First-principles data

Compound & Symmetry & Case & Theory & Remark & Result \\
\hline
ZnTiBr6 & Fm-3m & - & TASK & doubtful & directionally averaged hole effective mass (harmonic mean) 1.054 m0 \\
In$_{3}$AuAl$_{2}$Sb$_{6}$ & Pmm2 & - & PET-MAD-S 1.6 (machine-learned potential) & without LO-TO splitting & highest optical phonon frequency at Γ 302 cm-1 \\
Pb$_{4}$SnSe$_{5}$ & R-3m & at 4.5 GPa & HSE06 hybrid DFT & - & computed VBM–CBM gap 0.16 eV \\
LaRu$_{2}$Zn$_{2}$C & P4/mmm & - & HSE06 hybrid DFT & - & bulk modulus B$_{0}$ 156 GPa \\
FePt$_{2}$Mn & Pmmm & - & DFT (PBEsol) & not the ground state & volume 13.7 Å³ per atom \\
Sn$_{2}$C$_{3}$Si$_{3}$ & Amm2 & - & AM05 & - & volume 15.1 Å³ per atom \\
Sn$_{2}$S$_{3}$Se & C2/m & -1% biaxial strain in the (001) plane & r²SCAN+D3(BJ) & - & largest Sn–ligand distance in the first coordination shell 2.686 Å; strain perpendicular to the (001) plane 0.913 % \\
LaYScAlO6 & R3 & -1.5% uniaxial strain along [11-20], other dimensions held & PET-MAD-S 1.6+D3(BJ) (machine-learned potential) & - & elastic strain energy 2.644 meV/atom; uniaxial stress (+ tensile, − compressive) -4.606 GPa \\